First-principles data

| compound | space group | system | theory | magnetic moment [μB per atom] | observed |
|---|---|---|---|---|---|
| ZrReS2Te2 | P-6m2 | - | DFT (LDA) | 0.0 | - |
| FeMnF4 | Cmmm | - | revPBE | 0.2 | - |
| Pt2Pd3Ge2V3 | P3m1 | - | DFT-PBEsol | 0.2 | - |
| L10 FePd | P4/mmm | - | WC | 1.6 | FePd (disordered fcc, Fm-3m): saturation moment per atom 1.5 μB (298 K, atomically disordered) |
| K2NaCr8O17 | Cm | - | PBE+U | 0.6 | - |
| Cr3PO7 | R3m | - | DFT-PBEsol | 0.8 | - |
| Pd2Ni5 | Immm | - | optB88-vdW | 0.6 | - |
| La2CoNi7Zn2 | P-6m2 | +3% biaxial strain in the (0001) plane | DFT-PBEsol | 0.2 | - |